r2SCAN meta-GGA predicts that cubic Br6Cs2Hf has an atomic volume of 36.7 A^3/atom.

r2SCAN meta-GGA gives triclinic Pt-Cu compound Pt2Cu13 (P-1, No. 2) an elastic shear modulus of 54 GPa and a Young's modulus E of 147 GPa.

the study of doping limits (r2SCAN, against HSE06's band edges) predicts that Mg2GeO4 (Imma) has a p-type Fermi-level pinning energy above the valence-band maximum of 2.12 eV and an n-type doping limit below the conduction band minimum of 0.47 eV.

HSE06 hybrid DFT predicts that NaZr2(PO4)3 (R-3c) (no spin) has a theoretical band gap E_g of 6.27 eV.